| Formula | Space group | Theory | Result |
|---|---|---|---|
| PbGeI₄ | C2/m | r2SCAN+rVV10 | effective hole mass along a direction tilted 7° from the normal to the b–c plane 1.1 m0; hole effective mass along the b axis 1.1 m0; hole effective mass at 7° from the c axis 1.8 m0 |
| Ta4CoNi | P4/mcc | DFT (r2SCAN) | σ_abs/V for a small spherical nanoparticle in water at λ = 400–700 nm 12 μm²/μm³; σ_abs/V for a small spherical nanoparticle in water at λ = 700–1350 nm 3.7 μm²/μm³ |
| C₁₀H₉N₃O₄ | P-1 | r2SCAN+SOC | valence-band spin splitting 0.00 meV; linear spin-splitting coefficient for holes 0.00 eV Å; magnitude of the conduction-band spin splitting 0.00 meV; conduction-band spin-splitting coefficient α 0.00 eV Å |
| EuCoSiN | P4/nmm | DFT (r2SCAN) | europium 5d density of states at the Fermi energy per eV per europium atom 0.18; europium 4f density of states at the Fermi energy per eV per europium atom 1.61; cobalt 3d density of states at the Fermi energy per eV per cobalt atom 0.66; silicon 3p density of states at the Fermi energy per eV per silicon atom 0.11; nitrogen 2p density of states at the Fermi energy per eV per nitrogen atom 0.16 |